Formula & Symmetry & Case & Functional & Remark & Result \\
\hline
Al5As2Sb3 & I-4m2 & - & PBE+D3(BJ) & - & mean atomic volume 27 Å3/atom \\
Al5P4As & Imm2 & - & PBE+D3(BJ) & doubtful & effective mass of electrons 0.32 m_e \\
TaC & P6$_{3}$/mmc, No. 194 & - & revPBE & - & electronic DOS in a window of about ±0.2 eV centered on the Fermi energy 0.450 states/eV per atom; energy difference ΔE vs. the rock salt (B1) structure 172.0 meV per atom \\
WIr$_{3}$O$_{8}$ & R$\bar{3}$, No. 148 & under biaxial strain of -1.2% in the (0001) plane & DFT-PBEsol & - & mean atomic volume 10 Å3/atom \\